Simulation summary

La2Pt3AlSi4 in P-4m2 | r2SCAN | imaginary part of the dielectric constant due to interband transitions at 3 eV 13 | imaginary part of the dielectric constant due to interband transitions at 5 eV 9.0
YScCu2 in P4/mmm | r2SCAN | imaginary part of the dielectric constant due to interband transitions at 3 eV 7.2 | imaginary part of the dielectric constant due to interband transitions at 5 eV 8.5
orthorhombic TiTe3 in Cmcm | r2SCAN+rVV10 | imaginary part of the dielectric constant due to interband transitions at 0.5 eV 15 | imaginary part of the dielectric constant due to interband transitions at 0.75 eV 16 | imaginary part of the dielectric constant due to interband transitions at 1 eV 17 | imaginary part of the dielectric constant due to interband transitions at 1.25 eV 16 | imaginary part of the dielectric constant due to interband transitions at 1.5 eV 17 | imaginary part of the dielectric constant due to interband transitions at 2 eV 14
tetragonal ScNi4Si2 in P42/mnm | r2SCAN | imaginary part of the dielectric constant due to interband transitions at 3 eV 11 | imaginary part of the dielectric constant due to interband transitions at 5 eV 7.4
orthorhombic TiV4Ga in Cmmm | r2SCAN | imaginary part of the dielectric constant due to interband transitions at 0.5 eV 30 | imaginary part of the dielectric constant due to interband transitions at 0.75 eV 57 | imaginary part of the dielectric constant due to interband transitions at 1 eV 55 | imaginary part of the dielectric constant due to interband transitions at 1.25 eV 40 | imaginary part of the dielectric constant due to interband transitions at 1.5 eV 36 | imaginary part of the dielectric constant due to interband transitions at 2 eV 20
monoclinic Ni8ZnGe2 in C2/m | r2SCAN | imaginary part of the dielectric constant due to interband transitions at 3 eV 9.3 | imaginary part of the dielectric constant due to interband transitions at 5 eV 8.5
orthorhombic Ca3Pd2Ga9 in Immm | r2SCAN | imaginary part of the dielectric constant due to interband transitions at 0.5 eV 39 | imaginary part of the dielectric constant due to interband transitions at 0.75 eV 31 | imaginary part of the dielectric constant due to interband transitions at 1 eV 34 | imaginary part of the dielectric constant due to interband transitions at 1.25 eV 32 | imaginary part of the dielectric constant due to interband transitions at 1.5 eV 33 | imaginary part of the dielectric constant due to interband transitions at 2 eV 28
Rh2ZnSi in P4/mmm | r2SCAN | imaginary part of the dielectric constant due to interband transitions at 0.5 eV 15 | imaginary part of the dielectric constant due to interband transitions at 0.75 eV 19 | imaginary part of the dielectric constant due to interband transitions at 1 eV 19 | imaginary part of the dielectric constant due to interband transitions at 1.25 eV 21 | imaginary part of the dielectric constant due to interband transitions at 1.5 eV 19 | imaginary part of the dielectric constant due to interband transitions at 2 eV 14